DFT results

| crystal | symmetry | system | method | remark | result |
|---|---|---|---|---|---|
| In1 P1 | F-43m | substitutional Mn on the In site at the In core of the undissociated 60° dislocation, Burgers vector 1/2⟨110⟩, line along ⟨110⟩, glide plane (111), core structure: glide set, with a 5/7 ring and a single period, one defect per 16.7 Å of line | r²SCAN | not checked against measurements | transition level above the bulk valence band (0/-1, in the bulk) 0.17 eV |
| the aqueous cleavage of the Si-Br bond of Si(SiH3)3-Br (a cluster model of silicon after a halogen's etch) by acid hydrolysis with H3O⁺ | - | 4 further explicit waters, etchant at 1 mol/L, associative path | r2SCAN-D4/SMD//B3LYP-D4 | this method missed its lab check; in ωB97M-V/SMD it lies below a neighboring minimum, so is no barrier from that side; probably too high, as the hydronium must stay beside the bond | Gibbs energy of the second transition state relative to the separated reactants (Si-Br breaks and H transfer, 25 °C) 40.8 kJ/mol |
| adsorbate-free α-quartz SiO2(0001) terminated by siloxane bridges | - | etch step (*O)4Si + HCl(g) → (*O)3SiCl + *OH (HCl breaking the Si-O back bond), 1.44 nm² cell | HSE06-D3(BJ)//r2SCAN+rVV10 with a ωB97M-V cluster correction | not checked against measurements | adsorption energy before reaction (negative if bound) -0.23 eV; reaction energy (from the separated reactants to the product) -0.50 eV |
| solid Pd(C8H8F6NO2)2 (C8H8F6NO2 has SMILES COCCN=C(C=C([O-])C(F)(F)F)C(F)(F)F) | - | molecular crystal, space group P-1, 2 formula units per primitive cell, an ordered model of a disordered crystal | rev-vdW-DF2 | this method missed its lab check on differences between like compounds; probably too high, as the crystal has no thermal expansion or disorder | sublimation entropy at 298 K and 1 bar 268 J/(mol K) |